First-principles data

| Formula | System | Method | Remark | Zn 1s binding energy shift in the initial-state approximation, relative to the Zn mean in the pristine film [eV] | Initial-state Zn 1s core-level shift (CLS) from the same atom's binding energy in the pristine structure [eV] |
|---|---|---|---|---|---|
| amorphous In-Zn oxide (In:Zn = 1:3) | Zn atom (bonded to 4 O; 3.40 Å from the defect) (the higher in shift of 2 such) at an O vacancy (charge 0; the missing O was bonded to 1 In and 3 Zn; nearest metals Zn at 1.6 Å, Zn at 1.8 Å, In at 1.9 Å, Zn at 3.1 Å and Zn at 3.2 Å) | r²SCAN | not checked against measurements; a learned potential made the glass; it may ionize in a larger cell; with the core hole its sign may differ | 0.01 | -0.06 |